Ag2CuO (space group C2/m) / GGA-PBEsol / ΔEf: -0.10 eV/atom
CdZn4S3Se2 (space group Immm) / MACE-MPA-0 (machine-learned potential) / ΔEf: -0.46 eV/atom
RuI3 (space group R-3) / LDA (remark: doubtful: it includes the strain energy of another functional's geometry) / ΔEf: -0.47 eV/atom; vs experiment: RuI3 (phase not stated): formation enthalpy = -65.7 kJ/mol, or -0.17 eV/atom (298 K)
TiZrI4 (space group Cm) / r2SCAN+D3(BJ)-ATM+SOC (remark: doubtful: it includes the strain energy of another functional's geometry) / ΔEf: -1.16 eV/atom
Sn2MnZr3Hf3 (space group P-62m) / GGA-PBEsol / ΔEf: -0.41 eV/atom
orthorhombic inverse perovskite Sr3SiO / HSE / ΔEf: -1.36 eV/atom
HfZr3Mo4Si4 (space group Pm) / SevenNet-l3i5 (machine-learned potential) / ΔEf: -0.74 eV/atom
Y2C (space group Fd-3m) / r²SCAN / ΔEf: -0.46 eV/atom